DFT results

| Compound | Symmetry | Functional | Minimum optical phonon frequency ω_min at the Γ point (imaginary modes negative) [cm-1] |
|---|---|---|---|
| Ba3WO6 | C2/m | DFT (PBEsol) | 68.84 |
| intermetallic BaAg₂ | P6/mmm | PET-MAD-S 1.6 (machine-learned potential) | 75.50 |
| intermetallic Sc₄Ru₃Co | I4/mmm | SevenNet-0 (machine-learned potential) | 82.01 |
| CaV2O6 | C2/c | PET-OMAD-S+D3(BJ) (machine-learned potential) | 39.68 |
| intermetallic Ba₅Ga | P4/mmm | DFT (PBEsol) | 23.54 |
| La2Pd2Cu | Immm | PET-OMat-S (machine-learned potential) | 73.45 |
| intermetallic HfTa₆Mo₂ | C2/m | PET-OMAD-S (machine-learned potential) | 62.38 |
| ZrIrPdAl | F-43m | DFT (PBEsol) | 89.70 |
| Y2ZnAl | P4/mmm | DFT (PBEsol) | 117.0 |
| scandium iron silicide ScFeSi | I4/mmm | DFT (PBEsol) | 184.2 |
| intermetallic Zr₂Rh₂Au | P4/mbm | DFT (PBEsol) | -54.94 |
| ordered AlP₀.₂₅As₀.₂₅Sb₀.₅ | Cm | DFT (PBEsol) | 51.36 |